Q: What does PBEsol give for a Fe_Al center in intermetallic Sc₂Cu₄Ga₃Al in P-4m2 (1 out of 4)?
A: The N(E) within ~0.4 eV of EF is 0.572 states/eV per atom, the electron spin polarization in an energy window around EF is -5.08 %, the cell spin magnetic moment is 2.138 μ_B and the largest atomic spin magnetic moment is 2.266 μ_B.

Task: estimate the PBEsol result for a Pt_Rh center (site 2 of 3) in intermetallic Mg₄FeRh₅ in P4/mmm (20% Pt substitution).
Answer: N(E) within ~0.4 eV of EF 0.692 states/eV per atom, electron spin polarization in an energy window around EF -18.67 %, cell spin magnetic moment 4.151 μ_B and largest atomic spin magnetic moment 3.246 μ_B